Computed values

r2SCAN+rVV10 gives Mg2In2Bi3 [P-1] a width of hyperbolic range of 0.08 eV and a mean interband ε2 from 800 to 2500 nm of 42.
DFT-r2SCAN predicts that CaRh2In9 [P6/mmm] has a width of hyperbolic range of 0.00 eV and a mean interband ε2 from 800 to 2500 nm of 41.